Simulation summary

HSE predicts that Cd4SSeTe2 in P3m1, #156 (uniaxial strain ∥ [0001]: +2%) has a calculated band gap of 0.61 eV. SevenNet-0 (machine-learned potential) gives InScO3 in R32 a volume of 12.7 Å³ per atom.